## Pb5SrTe6 (space group C2/m), (001) plane strained biaxially by +3%
DFT (r2SCAN) results
me*: 0.21 m_e

## LuTeF (space group Cmcm)
PET-MAD-S 1.6+D3(BJ) (machine-learned potential) results
softest optical mode frequency at q = 0 (negative if unstable): 71.39 cm^-1

## Pb2CdBeS4 (space group P3m1)
DFT (PBEsol) results
remark: without LO-TO splitting
top zone-centre optical mode: 517 cm^-1

## CF4 (tetrafluoromethane) (space group C2/c)
HSE06+D3(BJ) results
me*: 0.70 m_e